beta-gallium oxide (C2/m), (Zn$_{\mathrm{Ga}}$ + Fe$_{\mathrm{Ga}}$) complex, charge +1, spin 3/2, on the Ga site with 4 O at a mean 1.84 Å and the Ga site with 6 O at a mean 2.00 Å, about C1 symmetry, nucleus: Fe with 6 O at 1.72 to 2.00 Å, part of the defect and with the most spin by r²SCAN on HSE06 geometries (remark: the ground state is unsure) → integrated spin magnetization in the atom's Voronoi volume 2.402 electrons
zinc blende gallium phosphide, (Vac$_{\mathrm{Ga}}$ + Si$_{\mathrm{Ga}}$) complex, charge 0, spin 1, about Cs symmetry, nucleus: P with 3 Ga at 2.35 Å, with the most spin, mean of 2 alike by PBEsol on HSE06 geometries → integrated spin magnetization in the atom's Voronoi volume 0.454 electrons
anatase titanium dioxide, (Y$_{\mathrm{Ti}}$ + Y$_{\mathrm{Ti}}$) complex, charge -1, spin 1/2, about C1 symmetry, nucleus: Y with 6 O at 2.10 to 2.28 Å, part of the defect, 4.64 Å from the atom with the most spin by HSE06 → integrated spin magnetization in the atom's Voronoi volume 0.000 electrons
zinc blende SiGe (F$\bar{4}$3m), Nb$_{\mathrm{Si}}$, an ordered alloy, charge -1, spin 1, about Td symmetry, nucleus: Si with 4 Ge at 2.40 Å, 6.79 Å from the atom with the most spin, mean of 12 alike, the lower in isotropic coupling's size of 2 such by r²SCAN on HSE06 geometries → integrated spin magnetization in the atom's Voronoi volume 0.001 electrons